First-principles data

According to r2SCAN+rVV10, NbSnPt2S8 (C2/m) has a DOS within ~0.4 eV of EF of 0.196 states/eV per atom.